Calculated properties

Formula	Symmetry	System	lab value	Method	Remark	Result
SOCl2	P21/c	-	-	HSE06+BSE	-	lowest direct exciton binding energy 2.533 eV; energy of the lowest optically active exciton 2.604 eV; refractive index at 589 nm including excitonic effects 1.873
K2PbTa2O7	I4/mmm	-	-	r2SCAN+rVV10	doubtful: it includes the strain energy of another functional's geometry	formation energy from the elements -2.70 eV atom⁻¹
Pd4InSn2Sb	Pmm2	-	-	PBEsol	-	V/N 18.6 Å^3/atom
LaMoN3	P21/m	(001) in-plane biaxial strain of -2%	-	PBEsol	-	hole effective mass (harmonic mean over directions) 1.143 m_e; energy relative to the unstrained structure 7.790 meV per atom; average in-plane stress (tensile positive) -3.568 GPa
Pb3Te2Br2	C2/m	-0.75% biaxial strain in the (001) plane	-	PET-MAD-S 1.6 (machine-learned potential)	-	V/N 38.3 Å^3/atom
LaIn2BiSe4	P2/m	-	-	AM05	-	median optical transition energy E_med 2.637 eV
Cu2MgCl4	I-42m	-	-	mTASK	-	theoretical lowest direct band-gap energy E_dir 3.502 eV
Fe10SnGe	C2/m	-	-	r²SCAN	-	magnetic moment per atom 2.16 μ_B/atom
Ca6TaSO7	F-43m	-	-	PBEsol	-	Poisson's ratio (Voigt–Reuss–Hill average) 0.233; polycrystalline longitudinal sound velocity 6.520 km s⁻¹; polycrystalline shear wave velocity 3.847 km s⁻¹; θ_D from elastic constants 511.1 K
InGaWO6	P-31c	-	-	r²SCAN	-	effective mass of electrons 1.43 m_e
KPH	P1	+3% uniaxial strain along [100]	-	vdW-DF2	doubtful	hole effective mass (harmonic mean over directions) 2.319 m_e
YPd5Se	P4/mmm	uniaxial strain ε = +3% along [001]	-	AM05	-	N(E) within ~0.2 eV of E_F 0.465 states/eV per atom
C9H7N5	P-1	at 1.5 GPa	-	DD-r2SCANH	-	theoretical VBM–CBM gap 6.10 eV
Heusler NbCo2Sn	-	-	-	SCAN	-	N(E) within ~0.2 eV of E_F 0.341 states/eV per atom; mean carrier speed at the Fermi energy 3.792 10⁵ m/s; spin polarization near E_F 85.38 %; largest local magnetic moment (spin contribution) 1.464 μB
Nb2MoAl	Fm-3m	-	-	LDA	-	N(E) within ~0.4 eV of E_F 0.912 states/eV per atom
Sr2Pd3CuBi4	P-4m2	-	-	optB86b-vdW	doubtful: it includes the strain energy of another functional's geometry	formation energy from the elements -0.51 eV atom⁻¹
Au2AgCo2Zn2	C2/m	-	-	HSE06	doubtful: it relaxed to a cell whose proportions differ from the given one's by over 8%	formation energy from the elements -0.13 eV atom⁻¹
CZSiS	Pmn21	uniaxial ε_[001] = +1.5%, ε_⊥ = 0	unstrained Cu2ZnSiS4 (wurtz-stannite, Pmn21): smallest direct gap 3.39 eV (single crystal, E perpendicular to c, extrapolated to 0 K, piezoreflectance)	HSE06	-	theoretical lowest direct band-gap energy E_dir 2.638 eV; median optical transition energy E_med 7.349 eV
delta-Ni2Al3	P-3m1	-	formation enthalpy -67.5 kcal/mol (298 K)	TM	-	formation energy from the elements -0.56 eV atom⁻¹
Cu2AlGaSSe3	P1	-	-	TM	doubtful: it includes the strain energy of another functional's geometry	formation energy from the elements -0.51 eV atom⁻¹
KNaMnH6	P42/mmc	-	-	HSE06	-	magnetic moment per atom 0.33 μ_B/atom
Sr2MgSe3	Immm	-	-	r²SCAN	-	hole effective mass (harmonic mean over directions) 0.478 m_e
Ti4O5	I4/m	uniaxial strain ε = +2% along [001]	-	HSE12s	-	V/N 9.9 Å^3/atom
PtNi2Al3	P4/mmm	-	-	PBEsol	-	N(E) within ~0.4 eV of E_F 0.405 states/eV per atom
LaSrO2Br	I4mm	-	-	revTPSS	doubtful	hole effective mass (harmonic mean over directions) 2.578 m_e
Sn3CdO4	R-3m	-	-	r²SCAN	-	N(E) within ~0.4 eV of E_F 0.104 states/eV per atom
Co2Ag2Ir3	Cm	-	-	PBEsol	-	ρ_calc 15.67 g/cm^3; ⟨d_NN⟩ 2.546 Å; length of lattice vector a 9.184 Å; lattice parameter b 2.693 Å; length of lattice vector c 7.806 Å; conventional unit cell angle β 92.48 deg
AlGaNb2O8	Cm	+1% uniaxial strain along [001], other dimensions held	-	GW (G0W0 from r2SCAN)	-	theoretical VBM–CBM gap 5.48 eV
C2H5NO2	P1	at 4 GPa	-	revM06	doubtful: it includes the strain energy of another functional's geometry	enthalpy relative to the P31 phase 3.31 meV per atom
Cd2SnSe3S	Cm	Cm configuration, 67% heteroatomic pairs	-	HSE06	-	energy per atom referenced to the P1 atomic arrangement -2.306 meV per atom
C6FI2N3O6	C2	under 0.5 GPa	-	HSE06+D3	-	distance from C to its farthest first-shell neighbor 1.474 Å; change in cell volume -6.136 %
MgHgBeS3	P3m1	-	-	PBEsol	-	K_0 65 GPa